DFT results

- free-standing (100) film of 7 cation layers cut from body-centred tetragonal (P42/mnm) AlN, clean slab, indexed to a 5.3 × 5.3 × 3.1 Å bulk cell: r²SCAN+rVV10 (remark: not checked against measurements) surface stress along the cell's 3.10 Å edge (positive if tensile) -2.66 N/m, surface stress perpendicular to the cell's 3.10 Å edge (positive if tensile) -3.05 N/m, magnitude of the shear surface stress along the cell's 3.10 Å edge 0.00 N/m